Calculated properties

At the r²SCAN+rVV10 level, Ba1 I4 Li2(210) surface (P4/nbm) shows a surface energy per unit area of 0.28 J/m².
At the r²SCAN+rVV10 level, AsClF4 (P1) shows a formation enthalpy of -1.93 eV per atom.
According to HSE06 hybrid DFT, cesium stannate (Cmcm) has a theoretical band-gap energy of 4.19 eV.
At the DFT (PBE) level, Au1 Ba2 Ir1(110) surface (Fm-3m) shows a surface energy per unit area of 0.44 J/m².
At the LDA (charged gate) level, the F–Si4–CH₃ slab at a strain of +1.5% and a sheet hole concentration of 17×10¹² cm⁻² shows a Stark-effect gap shift ΔEg of 15 meV, a voltage on the gate of -3.55 V and a capacitive equivalent thickness of 1.78 nm.
At the DFT (PBE) level, Al–0.155 at.% Y alloy (120 nm grain size, Σ5(310) GBs) shows a segregation energy E_seg of -1.41 eV.
At the r2SCAN meta-GGA level, C1 Ge3 Ni12 Si3 (Pm) (spin-unpolarized) shows a formation enthalpy of -0.23 eV per atom.
According to r²SCAN, cubic BN, doped with 10^19.5 cm⁻³ Be, grown at 1700 °C with anion share 1 has a log10 hole carrier concentration (cm-3) of 18.99, an acceptor depth of 0.174 eV and a dopant supersaturation of -0.240 eV.
According to PET-OMat corrected by r²SCAN+rVV10, by classical dynamics, Cl6 Er1 Na3 (P-3c1) (element: Na, temperature: 600, vacancies: 2) has a log₁₀ D*(Na) (value or upper bound, 600 K, 2% Na vacancies, MD with a DFT-corrected MLIP) of -5.75 cm²/s, a base-10 logarithm of the partial ionic conductivity of sodium at 600 K with 2% of Na sites unoccupied (value or upper bound) of -0.69 log₁₀ of S/cm and an activation energy of sodium self-diffusion with 2% vacancies on the sodium sublattice from molecular dynamics with a DFT-corrected interatomic potential of 0.49 eV.
According to r²SCAN+rVV10, actinium phosphide (Fm-3m) has a theoretical Eg^dir of 0.44 eV.
At the r²SCAN+rVV10 level, antifluorite lithium selenide(331) surface shows a surface energy per unit area of 0.54 J/m².
According to HSE06 with charged-cell correction, MoTe2 containing 10^18.4 Sb atoms/cm³, grown at 650 °C and anion richness 0.3 (0 = anion-poor, 1 = anion-rich) has an acceptor depth of 0.189 eV.